We ran DFT-r2SCAN on AgPS (Pnma) ((001) in-plane biaxial strain of +2.4%, no out-of-plane cell relaxation) and found that its theoretical smallest direct gap is 0.419 eV.